DFT results

| Compound | Space group | Functional | Result | lab value |
|---|---|---|---|---|
| Cs2KRbSe6 | Cm | r²SCAN | mass density 4.003 g/cm3; avg. NN distance r$_{NN}$ 2.830 angstrom; lattice constant a 10.89 angstrom; b-axis length 8.119 angstrom; c-axis length 8.110 angstrom; cell angle beta (conventional cell) 90.17 degrees | - |
| Li$_5$AgCu | Imm2, No. 44 | GGA-PBEsol | mass density 3.191 g/cm3; avg. NN distance r$_{NN}$ 2.655 angstrom; lattice constant a 2.759 angstrom; b-axis length 3.970 angstrom; c-axis length 19.58 angstrom; ⟨d⟩ from the Li site to its 12 NNs 2.803 angstrom | - |
| face-centered cubic Nb | - | GGA-PBEsol | mass density 8.525 g/cm3; avg. NN distance r$_{NN}$ 2.947 angstrom; lattice constant a 4.168 angstrom; ⟨d⟩ from the Nb site to its 12 NNs 2.947 angstrom | Nb (bc cubic, Im-3m): density 8.57 g/cm³ (293 K) |
| HfMn2P2 | I4/mmm | GGA-PBEsol | mass density 9.133 g/cm3; avg. NN distance r$_{NN}$ 2.327 angstrom; lattice constant a 3.794 angstrom; c-axis length 8.851 angstrom; ⟨d⟩ from the Hf site to its 16 NNs 2.914 angstrom | - |
| Hf$_3$SnO$_8$ | R$\bar{3}$m, No. 166 | r²SCAN | mass density 10.11 g/cm3; avg. NN distance r$_{NN}$ 2.177 angstrom; lattice constant a 3.546 angstrom; c-axis length 35.41 angstrom; ⟨d⟩ from the Sn site to its 8 NNs 2.196 angstrom | - |
| In2SnAs | P63/mmc | r²SCAN | mass density 6.815 g/cm3; avg. NN distance r$_{NN}$ 2.892 angstrom; lattice constant a 3.983 angstrom; c-axis length 15.01 angstrom; ⟨d⟩ from the As site to its 6 NNs 2.809 angstrom | - |
| Sc$_4$ZrNi$_5$ | P4/mmm, No. 123 | r²SCAN | mass density 5.920 g/cm3; avg. NN distance r$_{NN}$ 2.723 angstrom; lattice constant a 3.151 angstrom; c-axis length 15.95 angstrom; ⟨d⟩ from the Zr site to its 8 NNs 2.705 angstrom | - |
| Ni$_7$Ga | I4/mmm, No. 139 | GGA-PBEsol | mass density 9.355 g/cm3; avg. NN distance r$_{NN}$ 2.444 angstrom; lattice constant a 3.496 angstrom; c-axis length 13.96 angstrom; average distance from the Ni site to its first coordination shell 2.565 angstrom | - |